Computed values

1. clerite (MnS$_4$Sb$_2$): r2SCAN+rVV10 largest atomic moment 4.25 μB, magnetisation 0.00 T, lead of parallel spins over the best other order -20 meV per magnetic atom
2. Mg7SnMo16O32 (I-42m): r2SCAN+U bulk modulus 154 GPa
3. pyrochlore Ca$_2$O$_7$Ta$_2$: G₀W₀@r2SCAN calculated band gap by G0W0 4.62 eV
4. AgGaS$_4$Zn$_2$ (I-42m), (110) slab: band alignment in G0W0 (on r2SCAN's bands) ionisation energy by G0W0 7.15 eV, electron affinity by G0W0 at the most stable face 4.18 eV
5. ilmenite CdTiO3 (R-3), (0001) surface: band alignment (HSE06, as a correction to r2SCAN+rVV10) (remark: about 1.0 eV less on a face of like energy) barrier for electrons from CdTe by HSE06 at the most stable face 2.18 eV
6. TiW3B4 (Amm2), (100) surface: r²SCAN surface energy 3.51 J/m²
7. Bi$_3$SbTe$_6$ (P2$_1$/m), copper interstitial defect: a hydrogen-like model (on r2SCAN+rVV10's band mass) (remark: a hydrogen-like estimate) defect's donor level, below the conduction-band bottom 0.00 eV, defect's deepest level, from the nearer band edge 0.00 eV
8. CaHgNi$_2$ (Pmma), (001) slab: RPA, on RPBE's structures (remark: relaxed again to a volume 8% larger than its try's) adsorption energy of CO in the RPA -0.25 eV